[r²SCAN] Y4CNO2 (space group I4/mmm), neutral interstitial N (N(i)), supercell of 32 atoms: maximum host-atom displacement = 0.607 Å
[r²SCAN] LiBi3O4At2 (space group Amm2), (110) surface, 4.0 Å film: conduction band minimum below the vacuum level = 3.06 eV
[PBEsol] Ti6Bi2N (space group P-3m1) (remark: without LO-TO splitting): top zone-centre optical mode = 594 cm⁻¹
[HSE12s] BeHgS2 (space group Pna21), (100) surface, 9.6 Å film: calculated minimum direct energy gap = 2.849 eV
[r²SCAN] MnFe4Al3 (110) surface (space group P4/mmm), d_slab = 4.0 Å: total magnetic moment per atom = 1.82 μB per atom
[r²SCAN] ZrAgZn2 (space group Fm-3m): cell parameter a = 6.427 Å
[r²SCAN] Nb2FeGa3 (10-10) surface (space group P63/mmc), d_slab = 8.7 Å (remark: doubtful): maximum spin magnetic moment on a single atom = 2.115 Bohr magnetons
[PBEsol] Y5Sc3 (space group P4mm), neutral Sc-on-Y antisite (site 2 of 4), 32-atom cell: near-Fermi-level density of states (DOS, window half-width ≈ 0.4 eV) = 1.684 states/eV per atom